DFT results

At the HSE06 level, BeCdGe2P4 (I-4, tetragonal) shows a calculated energy gap of 1.7 eV.
According to PET-MAD-S 1.6 (machine-learned potential), Fr5HBr4 (I4/m, tetragonal) has a shear modulus (VRH average) of 2.53 GPa, a VRH Young's modulus of 6.94 GPa, a C11 of 16.37 GPa, a C12 of 4.82 GPa, a C13 of 4.67 GPa and a C33 of 21.31 GPa.